[PBE] hexagonal ZnS (P63mc, #186), started as P63mc (form 1) (remark: doubtful: the k-mesh, or the interpolation on it, may be too coarse): heat of formation = -0.83 eV atom⁻¹ [experiment: ZnS (phase not stated): formation enthalpy = -1.05 eV/atom (298 K)]